Simulation summary

Sc4IrCo2 [R-3m, rhombohedral], Al incorporated on the Co sublattice, 1 out of 8
functional: r2SCAN+rVV10
electronic density of states near the Fermi level (within about 0.4 eV): 0.565 states/eV per atom

Ti2GeN [R-3m], Ga substituting for Ge, 1 in 7
functional: GGA-PBEsol
substitution energy: -0.09 eV

CuAlSeTe [I2_12_12_1, orthorhombic], Bi incorporated on the Se sublattice, 1 out of 8
functional: HSE
remark: doubtful: it includes the strain energy of another functional's geometry
substitution energy: 2.73 eV

Zr4RuN2 [Cmcm, orthorhombic], F incorporated on the N sublattice, 1 out of 8
functional: r²SCAN
unit-cell parameter a: 3.308 Å
lattice parameter b: 11.21 Å
unit-cell parameter c: 11.83 Å
⟨d⟩ from the doped site to its 6 NNs: 2.453 Å
ΔV/V (per-atom volumes): 0.912 %

Ba4TeI4(001) surface [C2/m, monoclinic], 10.3-Å-thick slab
functional: BEEF-vdW
remark: doubtful: it includes the strain energy of another functional's geometry
surface energy σ: 0.17 J/m^2

TiIn2(100) surface [Cmmm, orthorhombic], 8.5-Å-thick slab
functional: r²SCAN
work function φ: 4.33 eV

InGa4NAs4 [Cm], (010) surface, 5.9 Å film
functional: HISS+SOC
theoretical band gap E_g: 1.49 eV

Pd2Ge3 [Pnma, orthorhombic], Co incorporated on the Pd sublattice (6-fold site), x_Co = 12.5%
functional: rVV10
electronic density of states near the Fermi level (within about 0.4 eV): 0.337 states/eV per atom

HgMnF6 [R-3], neutral F vacancy, 32-atom cell, from the pure elements
functional: r2SCAN+rVV10
defect formation energy: 3.14 eV

Ti4MoC4 [I4/m, tetragonal]
functional: MACE-MPA-0 (machine-learned potential)
incompressibility: 252 GPa

SnGeBi2Se5(010) surface [Cm, monoclinic], 11.6-Å-thick slab
functional: HSE
surface energy σ: 0.08 J/m^2

scheelite-type YVO4 [I41/a], Co substituting for V, 1 in 4
functional: GGA-PBEsol
M_tot per cell: 4 Bohr magnetons
largest local spin magnetic moment μ_spin: 2.216 Bohr magnetons

PbVAsO6 [P312], (11-20) surface, 5.0 Å film
functional: HSE
mean nearest-neighbour (NN) spacing: 1.729 Å
height difference between the highest and lowest nuclei in the film: 5.982 Å
minimum interatomic distance: 1.554 Å

ThPo2Br2(001) surface [C2/m, monoclinic], 13.5-Å-thick slab
functional: PET-MAD-S 1.6 (machine-learned potential)
surface energy σ: 0.07 J/m^2

Nb4InGaC2 [P-6m2, hexagonal], neutral interstitial Nb, cell size N_atoms = 32
functional: r²SCAN
electronic density of states near the Fermi level (within about 0.4 eV): 0.388 states/eV per atom

MgHfZrPd [P4mm, tetragonal]
functional: GGA-PBEsol
single-crystal elastic constant C13: 77.92 GPa
single-crystal elastic constant C33: 98.95 GPa
single-crystal elastic constant C44: 66.73 GPa
Voigt-Reuss-Hill Poisson ratio ν_VRH: 0.292
polycrystalline P-wave velocity: 4.248 km/s
polycrystalline shear wave velocity: 2.304 km/s

Ca4InSb [P4/mmm, tetragonal], Sn incorporated on the Sb sublattice, 1 out of 4
functional: HSE
electronic density of states near the Fermi level (within about 0.4 eV): 0.358 states/eV per atom

Sr2CoTcO6(100) surface [I4/m, tetragonal], 8.2-Å-thick slab
functional: N12
remark: not the ground state
work function φ: 4.47 eV

TaMo2Si6(001) surface [C2/m, monoclinic], 9.0-Å-thick slab
functional: r²SCAN
surface energy σ: 2.49 J/m^2

HgZn2Te3(010) surface [Imm2, orthorhombic], 13.2-Å-thick slab
functional: HSE
mean nearest-neighbour (NN) spacing: 2.653 Å
height difference between the highest and lowest nuclei in the film: 11.69 Å
minimum interatomic distance: 2.599 Å

ScHf2Al9 [P4/mmm, tetragonal], Pb incorporated on the Al sublattice (site 4 of 4), 1 out of 36
functional: mBEEF
remark: doubtful: it includes the strain energy of another functional's geometry
substitution energy: 1.45 eV

PbSnSTe(010) surface [P2_1/m, monoclinic], 10.8-Å-thick slab
functional: HSE
surface energy σ: 0.25 J/m^2

Ca2LaCu4Ga2 [C2/m, monoclinic], neutral Cu monovacancy (10-fold site), 27-atom supercell, elemental reference states
functional: r2SCAN+rVV10
defect formation energy: 0.55 eV

Hf2RhZn [P4/mmm], (110) surface, 7.0 Å film
functional: GGA-PBEsol
surface energy σ: 1.87 J/m^2